β′-CuZn by optB88-vdW → DOS within ~0.2 eV of E_F 0.243 states/eV per atom, ⟨v_F⟩ 13.76 10⁵ m/s
La2FeAlO6 (space group No. 148) by PBEsol (remark: doubtful: the run may have ended in a false, metastable or unconverged electronic or spin state) → DOS within ~0.2 eV of E_F 0.502 states/eV per atom, spin polarization near the Fermi level -100 %, maximum local spin moment 0.879 Bohr magnetons